First-principles data

HSE06 on r2SCAN geometries run on In-Ga-O in the amorphous phase (In:Ga at. ratio 2:1), H atom (neighbours Ga at 1.73 Å (which has 3 O), In at 2.06 Å (5 O), In at 2.34 Å (5 O); nearest O at 2.60 and 2.76 Å) at an O vacancy holding one H (charge +1; as H on metal; the missing O was bonded to 2 In and 1 Ga; nearest metals Ga at 1.9 Å, In at 2.1 Å, In at 2.2 Å, In at 3.4 Å and In at 3.6 Å) (remark: such values missed their lab check, which had only other elements; a learned potential made the glass) finished: nuclear quadrupole coupling constant C_Q of ²H = 0.049 MHz, η (EFG) = 0.51
DFT-r2SCAN run on Ga-Zn-O in the amorphous phase (Ga:Zn at. ratio 2:1), H atom (neighbours Ga at 1.59 Å (which has 4 O); nearest O at 2.54 and 2.71 Å) at interstitial H (charge -1; as H on metal; nearest metals Ga at 1.6 Å, Zn at 2.5 Å, Zn at 3.0 Å, Zn at 3.1 Å and Zn at 3.2 Å) (remark: such values missed their lab check, which had only other elements; a learned potential made the glass; usually not the lowest form at this charge) finished: nuclear quadrupole coupling constant C_Q of ²H = 0.067 MHz, η (EFG) = 0.08
DFT-r2SCAN run on amorphous In-Ga-Zn oxide (In:Ga:Zn = 1:4:1), H atom (of a hydroxyl; nearest O at 0.967 and 2.57 Å; its O has Ga at 1.93 Å (which has 5 O), In at 2.30 Å (6 O)) at interstitial H (charge +1; as a hydroxyl; nearest metals Ga at 2.4 Å, In at 2.8 Å, Ga at 2.8 Å, Ga at 3.0 Å and In at 3.1 Å) (remark: such values missed their lab check, which had only other elements; a learned potential made the glass) finished: nuclear quadrupole coupling constant C_Q of ²H = 0.300 MHz, η (EFG) = 0.07
LAK on r2SCAN geometries run on In-Zn-O in the amorphous phase (In:Zn at. ratio 1:1), H atom (neighbours Zn at 1.70 Å (which has 3 O), In at 2.01 Å (5 O); nearest O at 2.73 and 2.80 Å) at an O vacancy holding two H (charge +2; as one H on metal and a hydroxyl; the missing O was bonded to 2 In and 2 Zn; nearest metals Zn at 1.9 Å, In at 2.1 Å, Zn at 2.6 Å, In at 3.0 Å and In at 3.6 Å) (remark: such values missed their lab check, which had only other elements; a learned potential made the glass) finished: nuclear quadrupole coupling constant C_Q of ²H = 0.051 MHz, η (EFG) = 0.29
LAK on r2SCAN geometries run on In-Zn-O in the amorphous phase (In:Zn at. ratio 1:5), H atom (neighbours Zn at 1.67 Å (which has 3 O), Zn at 1.73 Å (2 O), Zn at 1.93 Å (3 O); nearest O at 2.52 and 2.67 Å) at interstitial H (charge -1; as H on metal; nearest metals Zn at 1.7 Å, Zn at 1.7 Å, Zn at 1.9 Å, Zn at 3.1 Å and Zn at 3.2 Å) (remark: such values missed their lab check, which had only other elements; a learned potential made the glass; usually not the lowest form at this charge) finished: nuclear quadrupole coupling constant C_Q of ²H = -0.050 MHz, η (EFG) = 0.39
LAK on r2SCAN geometries run on a-In–Ga–Zn–O with cation ratio In:Ga:Zn = 1:1:4, H atom (neighbours Zn at 1.64 Å (which has 4 O), Zn at 1.71 Å (3 O); nearest O at 2.58 and 2.64 Å) at interstitial H (charge -1; as H on metal; nearest metals Zn at 1.6 Å, Zn at 1.7 Å, In at 2.9 Å, In at 2.9 Å and Zn at 3.0 Å) (remark: such values missed their lab check, which had only other elements; a learned potential made the glass; usually not the lowest form at this charge) finished: nuclear quadrupole coupling constant C_Q of ²H = 0.063 MHz, η (EFG) = 0.47
DFT-r2SCAN run on amorphous In2O3 (a-In2O3), H atom (of a hydroxyl; nearest O at 0.985 and 1.82 Å; its O has In at 2.27 Å (which has 5 O), In at 2.30 Å (4 O), In at 2.31 Å (5 O)) at an O vacancy holding two H (charge +2; as one H on metal and a hydroxyl; the missing O was bonded to 3 In; nearest metals In at 2.2 Å, In at 2.3 Å, In at 2.4 Å, In at 3.2 Å and In at 3.2 Å) (remark: such values missed their lab check, which had only other elements; a learned potential made the glass) finished: nuclear quadrupole coupling constant C_Q of ²H = 0.231 MHz, η (EFG) = 0.06
LAK on r2SCAN geometries run on amorphous In-Ga-Zn oxide (In:Ga:Zn = 5:1:3), H atom (neighbours Zn at 1.77 Å (which has 3 O), In at 1.84 Å (5 O); nearest O at 2.33 and 2.55 Å) at an O vacancy holding one H (charge -1; as H on metal; the missing O was bonded to 4 In; nearest metals In at 1.7 Å, In at 1.8 Å, In at 2.2 Å, In at 2.4 Å and Zn at 3.2 Å) (remark: such values missed their lab check, which had only other elements; a learned potential made the glass; it may ionize in a larger cell; metals trap two of the electrons, and in HSE06 such forms are almost never as stable as charge +1) finished: nuclear quadrupole coupling constant C_Q of ²H = 0.044 MHz, η (EFG) = 0.51
HSE06 on r2SCAN geometries run on In-Zn-O in the amorphous phase (In:Zn at. ratio 2:1), H atom (neighbours In at 1.74 Å (which has 4 O); nearest O at 2.62 and 2.71 Å) at an O vacancy holding two H (charge 0; as two H on metals; the missing O was bonded to 1 In and 2 Zn; nearest metals Zn at 2.0 Å, In at 2.1 Å, Zn at 2.3 Å, In at 3.4 Å and In at 3.4 Å) (remark: such values missed their lab check, which had only other elements; a learned potential made the glass) finished: nuclear quadrupole coupling constant C_Q of ²H = 0.062 MHz, η (EFG) = 0.09
DFT-r2SCAN run on amorphous In-Ga-Zn oxide (In:Ga:Zn = 1:3:6), H atom (of a hydroxyl; nearest O at 0.979 and 1.97 Å; its O has Zn at 1.96 Å (which has 4 O), Zn at 2.00 Å (4 O), Zn at 2.21 Å (4 O)) at interstitial H (charge +1; as a hydroxyl; nearest metals Zn at 2.4 Å, Zn at 2.4 Å, Zn at 2.6 Å, Ga at 2.8 Å and Zn at 2.8 Å) (remark: such values missed their lab check, which had only other elements; a learned potential made the glass; includes a lasting rearrangement of the glass) finished: nuclear quadrupole coupling constant C_Q of ²H = 0.256 MHz, η (EFG) = 0.05
LAK on r2SCAN geometries run on a-In–Ga–Zn–O with cation ratio In:Ga:Zn = 1:3:2, H atom (neighbours Ga at 1.56 Å (which has 3 O), Zn at 1.78 Å (4 O); nearest O at 2.37 and 2.53 Å) at interstitial H (charge -1; as H on metal; nearest metals Ga at 1.6 Å, Zn at 1.8 Å, Ga at 3.1 Å, In at 3.2 Å and Ga at 3.3 Å) (remark: such values missed their lab check, which had only other elements; a learned potential made the glass; usually not the lowest form at this charge) finished: nuclear quadrupole coupling constant C_Q of ²H = 0.105 MHz, η (EFG) = 0.13
HSE06 on r2SCAN geometries run on Ga-Zn-O in the amorphous phase (Ga:Zn at. ratio 1:1), H atom (neighbours Zn at 1.62 Å (which has 3 O), Zn at 1.69 Å (3 O); nearest O at 2.52 and 2.60 Å) at interstitial H (charge -1; as H on metal; nearest metals Zn at 1.6 Å, Zn at 1.7 Å, Ga at 3.2 Å, Ga at 3.2 Å and Ga at 3.5 Å) (remark: such values missed their lab check, which had only other elements; a learned potential made the glass; usually not the lowest form at this charge; includes a lasting rearrangement of the glass) finished: nuclear quadrupole coupling constant C_Q of ²H = 0.090 MHz, η (EFG) = 0.14
DFT-r2SCAN run on In-Ga-O in the amorphous phase (In:Ga at. ratio 1:1), H atom (of a hydroxyl; nearest O at 0.977 and 2.13 Å; its O has Ga at 2.06 Å (which has 5 O), In at 2.24 Å (4 O), In at 2.30 Å (5 O)) at interstitial H (charge -1; as a hydroxyl; nearest metals Ga at 2.6 Å, In at 2.7 Å, In at 2.9 Å, In at 2.9 Å and Ga at 2.9 Å) (remark: such values missed their lab check, which had only other elements; a learned potential made the glass; metals trap two of the electrons, and in HSE06 such forms are almost never as stable as charge +1) finished: nuclear quadrupole coupling constant C_Q of ²H = 0.261 MHz, η (EFG) = 0.03
DFT-r2SCAN run on In-Zn-O in the amorphous phase (In:Zn at. ratio 5:1), H atom (of a hydroxyl; nearest O at 0.988 and 2.61 Å; its O has Zn at 2.02 Å (which has 4 O), In at 2.19 Å (5 O), In at 2.35 Å (6 O); H at 1.46 Å) at two interstitial H from a split H2 (charge 0; as one H on metal and a hydroxyl; the metals nearest to either H are In at 1.8 Å, Zn at 2.3 Å, In at 2.6 Å, In at 2.8 Å and In at 3.2 Å) (remark: such values missed their lab check, which had only other elements; a learned potential made the glass) finished: nuclear quadrupole coupling constant C_Q of ²H = 0.229 MHz, η (EFG) = 0.03
DFT-r2SCAN run on In-Ga-O in the amorphous phase (In:Ga at. ratio 1:5), H atom (neighbours Ga at 1.68 Å (which has 3 O), Ga at 1.68 Å (3 O); nearest O at 2.68 and 2.70 Å; H at 2.23 Å) at an O vacancy holding two H (charge 0; as two H on metals; the missing O was bonded to 3 Ga; nearest metals Ga at 1.9 Å, Ga at 2.0 Å, Ga at 2.1 Å, Ga at 3.7 Å and Ga at 3.9 Å) (remark: such values missed their lab check, which had only other elements; a learned potential made the glass) finished: nuclear quadrupole coupling constant C_Q of ²H = 0.086 MHz, η (EFG) = 0.25
DFT-r2SCAN run on amorphous InGaZnO4 (cooled at 270 K/ps), H atom (neighbours Zn at 1.68 Å (which has 3 O), In at 2.10 Å (5 O); nearest O at 2.57 and 2.72 Å; H at 1.61 Å) at two interstitial H from a split H2 (charge 0; as one H on metal and a hydroxyl; the metals nearest to either H are Zn at 1.7 Å, In at 2.1 Å, Zn at 2.5 Å, Zn at 2.5 Å and In at 2.7 Å) (remark: such values missed their lab check, which had only other elements; a learned potential made the glass) finished: nuclear quadrupole coupling constant C_Q of ²H = 0.049 MHz, η (EFG) = 0.40
HSE06 on r2SCAN geometries run on a-In–Ga–Zn–O with cation ratio In:Ga:Zn = 5:1:6, H atom (neighbours In at 1.86 Å (which has 4 O), In at 2.06 Å (5 O); nearest O at 2.50 and 2.59 Å) at an O vacancy with one H 2.0 Å away (charge -1; as H on metal; the missing O was bonded to 1 In, 1 Ga and 1 Zn; the metals nearest to the vacant site are Zn at 1.6 Å, Ga at 1.7 Å, In at 2.3 Å, Zn at 3.4 Å and In at 3.4 Å) (remark: such values missed their lab check, which had only other elements; a learned potential made the glass; it may ionize in a larger cell; metals trap two of the electrons, and in HSE06 such forms are almost never as stable as charge +1) finished: nuclear quadrupole coupling constant C_Q of ²H = 0.059 MHz, η (EFG) = 0.13
LAK on r2SCAN geometries run on amorphous Ga2O3 (a-Ga2O3), H atom (neighbours Ga at 1.59 Å (which has 4 O), Ga at 2.01 Å (4 O); nearest O at 2.35 and 2.37 Å) at an O vacancy holding one H (charge -1; as H on metal; the missing O was bonded to 3 Ga; nearest metals Ga at 1.5 Å, Ga at 1.7 Å, Ga at 2.0 Å, Ga at 3.1 Å and Ga at 3.3 Å) (remark: such values missed their lab check, which had only other elements; a learned potential made the glass; metals trap two of the electrons) finished: nuclear quadrupole coupling constant C_Q of ²H = 0.060 MHz, η (EFG) = 0.48
HSE06 on r2SCAN geometries run on In-Zn-O in the amorphous phase (In:Zn at. ratio 1:2), H atom (of a hydroxyl; nearest O at 1.000 and 1.74 Å; its O has Zn at 1.92 Å (which has 4 O), Zn at 2.04 Å (4 O), In at 2.35 Å (6 O)) at interstitial H (charge -1; as a hydroxyl; nearest metals Zn at 2.3 Å, Zn at 2.4 Å, In at 2.8 Å, Zn at 3.0 Å and In at 3.0 Å) (remark: such values missed their lab check, which had only other elements; a learned potential made the glass; it may ionize in a larger cell; metals trap two of the electrons, and in HSE06 such forms are almost never as stable as charge +1) finished: nuclear quadrupole coupling constant C_Q of ²H = 0.197 MHz, η (EFG) = 0.06
LAK on r2SCAN geometries run on a-In–Ga–Zn–O with cation ratio In:Ga:Zn = 1:2:1, H atom (neighbours Ga at 1.57 Å (which has 3 O); nearest O at 2.72 and 2.76 Å) at an O vacancy holding one H (charge +1; as H on metal; the missing O was bonded to 2 Ga and 1 Zn; nearest metals Ga at 1.6 Å, Zn at 2.6 Å, Ga at 2.7 Å, Ga at 2.9 Å and Ga at 3.1 Å) (remark: such values missed their lab check, which had only other elements; a learned potential made the glass) finished: nuclear quadrupole coupling constant C_Q of ²H = 0.072 MHz, η (EFG) = 0.08
LAK on r2SCAN geometries run on amorphous In-Ga-Zn oxide (In:Ga:Zn = 3:1:2), H atom (neighbours Zn at 1.84 Å (which has 3 O), Zn at 1.88 Å (3 O), In at 2.08 Å (5 O); nearest O at 2.89 and 3.02 Å) at an O vacancy holding two H (charge +2; as one H on metal and a hydroxyl; the missing O was bonded to 1 In and 2 Zn; nearest metals Zn at 1.9 Å, Zn at 2.0 Å, In at 2.1 Å, In at 3.3 Å and Ga at 3.4 Å) (remark: such values missed their lab check, which had only other elements; a learned potential made the glass) finished: nuclear quadrupole coupling constant C_Q of ²H = -0.031 MHz, η (EFG) = 0.48
HSE06 on r2SCAN geometries run on amorphous In-Ga-Zn oxide (In:Ga:Zn = 3:2:1), H atom (neighbours Zn at 1.63 Å (which has 3 O), Ga at 1.78 Å (4 O); nearest O at 2.48 and 2.54 Å; H at 1.60 Å) at an O vacancy holding two H (charge +2; as one H on metal and a hydroxyl; the missing O was bonded to 1 In, 1 Ga and 1 Zn; nearest metals Zn at 1.9 Å, Ga at 1.9 Å, In at 2.3 Å, Ga at 3.3 Å and In at 3.7 Å) (remark: such values missed their lab check, which had only other elements; a learned potential made the glass) finished: nuclear quadrupole coupling constant C_Q of ²H = 0.080 MHz, η (EFG) = 0.27
HSE06 on r2SCAN geometries run on In-Zn-O in the amorphous phase (In:Zn at. ratio 1:3), H atom (of a hydroxyl; nearest O at 1.001 and 1.65 Å; its O has Zn at 1.94 Å (which has 4 O), In at 2.07 Å (6 O)) at interstitial H (charge +1; as a hydroxyl; nearest metals Zn at 2.4 Å, Zn at 2.5 Å, In at 2.6 Å, In at 2.9 Å and Zn at 2.9 Å) (remark: such values missed their lab check, which had only other elements; a learned potential made the glass; includes a lasting rearrangement of the glass) finished: nuclear quadrupole coupling constant C_Q of ²H = 0.189 MHz, η (EFG) = 0.08
HSE06 on r2SCAN geometries run on a-In–Ga–Zn–O with cation ratio In:Ga:Zn = 2:1:2, H atom (neighbours Zn at 1.57 Å (which has 4 O); nearest O at 2.74 and 2.77 Å) at interstitial H (charge -1; as H on metal; nearest metals Zn at 1.6 Å, Ga at 2.9 Å, In at 3.0 Å, Zn at 3.0 Å and In at 3.5 Å) (remark: such values missed their lab check, which had only other elements; a learned potential made the glass; usually not the lowest form at this charge) finished: nuclear quadrupole coupling constant C_Q of ²H = 0.063 MHz, η (EFG) = 0.03